compound & space group & system & functional & remark & result \\
\hline
ordered Sn$_{0.75}$Ge$_{0.25}$Te & R3m, no. 160 & -2.4% equibiaxial strain in (10$\bar{1}$0) & PBEsol & - & strain energy per atom 7.397 meV/atom; average in-plane stress (tensile positive) -1.688 GPa \\
GaAl3O6 & R3 & +1.8% shear strain between [11-20] and [0001] & PBEsol & - & strain energy per atom 1.091 meV/atom; tangential stress 2.190 GPa \\
NbSiC$_2$ & P3m1, no. 156 & +1% equibiaxial strain in (0001) & PET-MAD-S 1.6 (machine-learned potential) & - & strain energy per atom 2.472 meV/atom; average in-plane stress (tensile positive) 3.302 GPa \\
FeCr2O4 & Fd-3m & +2% uniaxial strain along [110], other dimensions held & PET-OMat-S (machine-learned potential) & - & strain energy per atom 3.751 meV/atom; uniaxial stress σ (positive in tension) 5.061 GPa \\
TiNa$_2$O$_3$ & C2/c, no. 15 & -0.5% [001] uniaxial strain & PBEsol & - & strain energy per atom 0.148 meV/atom; uniaxial stress σ (positive in tension) -0.858 GPa \\
D022 TaAl3 & I4/mmm & +2% uniaxial strain along [001] & PET-OMat-S (machine-learned potential) & - & strain energy per atom 4.459 meV/atom; uniaxial stress σ (positive in tension) 4.251 GPa \\
SnVSe$_4$ & P2/m, no. 10 & -4.5% [010] uniaxial strain & rVV10 & doubtful & strain energy per atom 10.51 meV/atom \\
γ-TiCu & P4/nmm & +1.5% biaxial strain in the (001) plane & PET-OMAD-S (machine-learned potential) & - & strain energy per atom 3.993 meV/atom; average in-plane stress (tensile positive) 3.084 GPa \\
layered lithium cobalt oxide & - & +2% biaxial strain in the (0001) plane & vdW-DF2 & - & strain energy per atom 7.876 meV/atom; average in-plane stress (tensile positive) 6.853 GPa \\
Ga$_2$InN$_2$Sb & Imm2, no. 44 & (001) plane strained biaxially by +2%, remaining dimensions unchanged & MACE-MPA-0 (machine-learned potential) & - & strain energy per atom 6.287 meV/atom; average in-plane stress (tensile positive) 2.693 GPa \\
rock-salt SnSe & Fm$\bar{3}$m, no. 225 & +0.75% equibiaxial strain in (001) & LDA & - & strain energy per atom 0.868 meV/atom; average in-plane stress (tensile positive) 1.172 GPa \\
Li2FeCoP2 & P-4m2 & +1% biaxial strain in the (001) plane, other dimensions held & CHGNet 0.3.0 (machine-learned potential) & - & strain energy per atom 1.388 meV/atom; average in-plane stress (tensile positive) 1.926 GPa \\